Simulation summary

- interstitial fluorine in low-density amorphous InGaZnO4 (4.75 g/cm³), site where it relaxes to a fluoride ion in the -1 charge state, F coordinated to Zn (1.93 Å) and In (2.25 Å), Fermi level at the CBM, relative to ½F2: r2SCAN (remark: a learned potential made the glass; not checked against measurements; one site in one model) formation energy (charge -1) -3.68 eV
- adsorbed CHOH on Mo(110) with preadsorbed CH2CHCHCH2 at 1.8 per nm², surface cell area 1.12 nm²: rev-vdW-DF2 (remark: this method missed its lab check on clean surfaces; the layer has a lower arrangement that the search missed) formation energy (against CH4(g), H2O(g) and H2(g)) 1.05 eV
- hydrogen interstitial (H_i) in a-In-Ga-Sn-O with In:Ga:Sn = 1:1:1, average over sites, Fermi energy at the conduction band bottom, with respect to ½H2: HISS (remark: a learned potential made the glass; not checked against measurements; some of its traps are shallow in r2SCAN, and may ionise in a larger cell) formation energy (charge -1) -0.05 eV
- CH adsorbate on Ir(100): RPBE//rev-vdW-DF2 (remark: the same calculation in rev-vdW-DF2 missed its lab check) formation energy (against CH4(g) and H2(g)) 0.57 eV
- SiH3SiHSiH3 adsorbed on Co/Si-terminated CoSi(100) precovered with 1.9 (EtCp) per nm², 1.56 nm² cell: optB88-vdW//rev-vdW-DF2 (remark: the same calculation in rev-vdW-DF2 missed its lab check on clean surfaces) formation energy (against SiH4(g) and H2(g)) -2.55 eV
- a Ga vacancy near the interface of HfO2 on GaN(0001), 3.5 Å into the GaN from interface 1, the Ga face, (0001), of GaN against HfO2, at a site bonded to 4 N, Fermi level at the VBM of GaN, against α-Ga: r2SCAN (remark: one site in one model; a broken-symmetry spin state; not checked against measurements) formation energy (charge 0) 7.22 eV
- CH3O adsorbed on Rh(211) precovered with 1.7 acac per nm², 1.78 nm² cell, acac: acetylacetonate: rev-vdW-DF2 (remark: this method missed its lab check on clean surfaces) formation energy (against CH4(g), H2O(g) and H2(g)) 0.40 eV
- cyclo[CH2CH2CHCHCH2CHCHCH] adsorbed on an Al/Cu-terminated η2-CuAl(001) slab (axes b < c < a): RPBE//rev-vdW-DF2 (remark: the same calculation in rev-vdW-DF2 missed its lab check) formation energy (against CH4(g) and H2(g)) 9.72 eV
- SiH2I on CH3-covered, Si-terminated NbSi2(10-12) (CH3 coverage 7.8 nm⁻²), surface cell area 1.53 nm²: r²SCAN+rVV10//rev-vdW-DF2 (remark: the same calculation in rev-vdW-DF2 missed its lab check on clean surfaces; the surface itself rearranges; an adsorbed state may be short-lived; may include a further rebuilding of the surface) formation energy (against SiH4(g), HI(g) and H2(g)) -0.98 eV
- H adatom on Ru(0001) precovered with 1.9 hexafluoroacetylacetonate per nm², 1.59 nm² cell, hfac: hexafluoroacetylacetonate: rev-vdW-DF2 (remark: this method missed its lab check on clean surfaces) formation energy (against H2(g)) -0.70 eV
- a Si vacancy near the interface of SiO2 on Si(111), 0.7 Å into the Si from interface 2, at a site bonded to 1 O + 3 Si, Fermi level at the VBM of Si, against Si: HSE06 (remark: one site in one model; a nearby site is lower; a lower state of another sort isn't counted; the defect moves or rebonds away from this site; not checked against measurements) formation energy (charge +2) 4.28 eV
- atomic Rh adsorbed on Si-terminated MnP-type RhSi(011) (axes b < a < c) precovered with 2.5 Cl per nm², surface cell area 1.58 nm²: optB88-vdW//rev-vdW-DF2 (remark: the same calculation in rev-vdW-DF2 missed its lab check on clean surfaces) formation energy (against Rh(s)) 0.55 eV, change in adsorption energy from the clean surface (positive if weaker) -0.10 eV